Calculated properties

## thermal ALD of CuAl on Al/Cu-terminated η2-CuAl(001) (axes b < c < a) from Cu(hfac)2, then AlI3, then H2, doses: 10 Pa for 2 s then 100 Pa for 10 s then 100 Pa for 10 s, with 5 s purges, hfac: hexafluoroacetylacetonate
a mean-field microkinetic model on RPBE//rev-vdW-DF2 (worse than guessing on published processes) results
remark: this model missed its lab check; the precursor already loosens a ligand as it lands; the model has no sink for the precursor's carbon, so any that stays limits growth; saturation is unsure, as dense layers rebuild the surface; etching, with solid C favoured; that may be false, as this functional puts deposition too far uphill; the amount may depend on the film's assumed reach; etching may be this functional's error
net Al loading per cycle at T = 400 °C: -7.5 atoms/nm²
net Cu loading per cycle at T = 400 °C: -7.5 atoms/nm²

## thermal ALD cycle Ni(Me-amd)2 → Al(CH3)3 → H2 for Ni2Al3 on the Al-terminated (10-11) face of Ni2Al3, doses: 10 Pa for 2 s then 100 Pa for 10 s then 100 Pa for 10 s, with 5 s purges, Me-amd: N,N'-dimethylacetamidinate
a mean-field microkinetic model on optB88-vdW//rev-vdW-DF2 (worse than guessing on published processes) results
remark: this model missed its lab check; growth from the precursor alone may be false; the precursor already loosens a ligand as it lands; the model has no sink for the precursor's carbon, so any that stays limits growth; saturation is unsure, as dense layers rebuild the surface; growth, with solid AlN favoured; the co-reactant alone keeps depositing its own metal
net Al loading per cycle at T = 400 °C: 4.5 atoms/nm²
net Ni loading per cycle at T = 400 °C: 2.5 atoms/nm²

## thermal ALD of CuAl2 on Al/Cu-terminated θ-CuAl2(101) from Cu(dmap)2, then AlH3(N(CH3)3), doses: 10 Pa for 2 s then 100 Pa for 10 s, with 5 s purges, dmap: 1-dimethylamino-2-propoxide
a mean-field microkinetic model on rev-vdW-DF2 (worse than guessing on published processes) results
remark: this model missed its lab check; the precursor already loosens a ligand as it lands; the model has no sink for the precursor's carbon, so any that stays limits growth; some by-products' volatility is assumed; saturation is unsure, as dense layers rebuild the surface; no growth of CuAl2, with solid C favoured; that may be false, as this functional puts deposition too far uphill; the co-reactant alone keeps depositing its own metal
net Al loading per cycle at T = 100 °C: 0.00 atoms/nm²
net Cu loading per cycle at T = 100 °C: 0.011 atoms/nm²

## thermal ALD of ZrAl3 on Al-terminated D023-ZrAl3(110) from ZrCpCl3, then Al(CH3CH(CH2)CH3)3, doses: 10 Pa for 2 s then 100 Pa for 10 s, with 5 s purges
a mean-field microkinetic model on r²SCAN+rVV10//rev-vdW-DF2 (worse than guessing on published processes) results
remark: this model missed its lab check; the model has no sink for the precursor's carbon, so any that stays limits growth; no growth of ZrAl3, with solid Al4C3 favoured; that may be false, as this functional puts deposition too far uphill; the co-reactant alone keeps depositing its own metal; not yet steady
net Al loading per cycle at T = 200 °C: 0.24 atoms/nm²
net Zr loading per cycle at T = 200 °C: 0.00 atoms/nm²

## Al3Ti thermal ALD (Ti(CH3)Cl3/purge/AlH3(N(CH3)3)/purge) on Al-terminated Al3Ti(110), doses: 10 Pa for 2 s then 100 Pa for 10 s, with 5 s purges
a mean-field microkinetic model on r²SCAN+rVV10//rev-vdW-DF2 (worse than guessing on published processes) results
remark: this model missed its lab check; growth from the precursor alone may be false; the model has no sink for the precursor's carbon, so any that stays limits growth; saturation is unsure, as dense layers rebuild the surface; the cycles deposit an excess of the co-reactant's metal, off the film's composition, with solid Al4C3 favoured; the co-reactant alone keeps depositing its own metal; the outcome rests on a by-product's vapour pressure, which is very unsure
net Al loading per cycle at T = 200 °C: 1.4e+06 atoms/nm²
net Ti loading per cycle at T = 200 °C: 3.6 atoms/nm²

## three-step thermal ALD cycle (Ni(iPr-amd)2 / Al(CH3)2Cl / H2) depositing NiAl on Al-terminated NiAl(100), doses: 10 Pa for 2 s then 100 Pa for 10 s then 100 Pa for 10 s, with 5 s purges, iPr-amd: N,N'-diisopropylacetamidinate
a mean-field microkinetic model on RPBE//rev-vdW-DF2 (worse than guessing on published processes) results
remark: this model missed its lab check; the model has no sink for the precursor's carbon, so any that stays limits growth; no growth of NiAl, with solid C favoured; that may be false, as this functional puts deposition too far uphill; the co-reactant alone keeps depositing its own metal
net Al loading per cycle at T = 300 °C: 0.00 atoms/nm²
net Ni loading per cycle at T = 300 °C: 0.00 atoms/nm²

## thermal ALD of RuAl on Al/Ru-terminated RuAl(110) from Ru(dmbd)(CO)3, then Al(CH3)3, doses: 10 Pa for 2 s then 100 Pa for 10 s, with 5 s purges, dmbd: 2,3-dimethylbutadiene
a mean-field microkinetic model on r²SCAN+rVV10//rev-vdW-DF2 (worse than guessing on published processes) results
remark: this model missed its lab check; the model has no sink for the precursor's carbon, so any that stays limits growth; the slab's lower magnetic state isn't used; no growth of RuAl, with solid C favoured; that may be false, as this functional puts deposition too far uphill
net Al loading per cycle at T = 100 °C: 0.00 atoms/nm²
net Ru loading per cycle at T = 100 °C: 0.00 atoms/nm²
net Al loading per cycle at T = 200 °C: 0.00 atoms/nm²
net Ru loading per cycle at T = 200 °C: 0.00 atoms/nm²
net Al loading per cycle at T = 300 °C: 0.015 atoms/nm²
net Ru loading per cycle at T = 300 °C: 0.00 atoms/nm²

## thermal ALD of IrAl on Al/Ir-terminated IrAl(110) from Ir(EtCp)(cod), then Al(CH3)2Cl, then H2, doses: 10 Pa for 2 s then 100 Pa for 10 s then 100 Pa for 10 s, with 5 s purges, cod: 1,5-cyclooctadiene
a mean-field microkinetic model on optB88-vdW//rev-vdW-DF2 (worse than guessing on published processes) results
remark: this model missed its lab check; the model has no sink for the precursor's carbon, so any that stays limits growth; saturation is unsure, as dense layers rebuild the surface; no growth of IrAl; that may be false, as this functional puts deposition too far uphill; not yet steady
net Al loading per cycle at T = 200 °C: 0.036 atoms/nm²
net Ir loading per cycle at T = 200 °C: 0.00 atoms/nm²